Simulation summary

wurtzite magnesium telluride, -3% uniaxial strain parallel to [112̄0]; MS0; m_e*: 0.20 m_0
hexagonal NbNaSe₂ in P6̄m2, hexagonal; PBEsol; m_e*: 0.48 m_0
MgGa2S2Se2 in P1; PBEsol; m_e*: 0.21 m_0
monoclinic AlCsS₂ in C2/c, monoclinic; HSE06; m_e*: 0.33 m_0
rhombohedral B₅AlN₄P₂ in R3, rhombohedral, +1% (0001) biaxial strain, out-of-plane dimension fixed; AM05; m_e*: 0.76 m_0
monoclinic ditellurium iodide (Te₂I) in C2/m, monoclinic; TASK; m_e*: 0.30 m_0
trigonal W₂Mo₂S₇Te in P3m1, trigonal, +1.6% axial strain along [112̄0] at fixed cross-section; rev-vdW-DF2 (remark: doubtful: the gap is so narrow that the bands may be inverted); m_e*: 0.44 m_0
monoclinic TiSrBaSe₄ in P2₁/m, monoclinic; r2SCAN; m_e*: 1.37 m_0
ScBiO3 in P-1; r2SCAN (remark: doubtful); m_e*: 1.51 m_0
monoclinic SnAlAgS₄ in C2, monoclinic; r2SCAN; m_e*: 0.34 m_0
tetragonal AuLiRb₂H₆ in I4/mmm, tetragonal, +1% uniaxial strain parallel to [100]; PBEsol (remark: doubtful); m_e*: 0.86 m_0
cubic CoBaNaH₆ in F4̄3m, cubic; vdW-DF2; m_e*: 0.98 m_0
MgHg2ZnTe4 in R3m; r2SCAN; m_e*: 0.05 m_0
AlGaTeSSe in Pc, +1.12% shear strain between [100] and [010]; r2SCAN (remark: doubtful: the result may have an error that comes from the set-up or the analysis); m_e*: 1.56 m_0
Au2HgSiSe4 in Pmn21; TPSS; m_e*: 0.37 m_0
tetragonal PbZn₂Se₄ in I4̄2m, tetragonal; MS1; m_e*: 0.11 m_0
tetragonal Al₂GeS in I4̄2d, tetragonal, at p = 6 GPa; mBJ; m_e*: 0.33 m_0
monoclinic CdSbO₂Cl in C2/m, monoclinic; r²SCAN+D3(BJ)-ATM; m_e*: 0.59 m_0
monoclinic AlLaBaS₄ in P2₁/m, monoclinic; r2SCAN; m_e*: 0.71 m_0
rhombohedral CdLiSeH in R3̄m, rhombohedral, with the lattice vectors of LiZnSeH; PBEsol+D3(BJ) (remark: doubtful: it relaxed to a cell whose proportions differ from the given one's by over 8%); m_e*: 0.36 m_0
3R-molybdenum(IV) selenide; LDA; m_e*: 0.57 m_0; vs experiment: MoSe2 (P63/mmc): electron mass = 0.8 m_e (monolayer)
triclinic C₁₀H₁₀Cl₂HgN₆O₂ in P1̄, triclinic; vdW-DF-cx (remark: doubtful); m_e*: 5.74 m_0
tetragonal Pt₄Zr₃As₄ in I4̄2m, tetragonal, with the lattice vectors of Zr₃Pt₄Sb₄; HSE06; m_e*: 0.19 m_0
demicheleite-(Cl) (bismuth thiochloride); r²SCAN+D4; m_e*: 0.64 m_0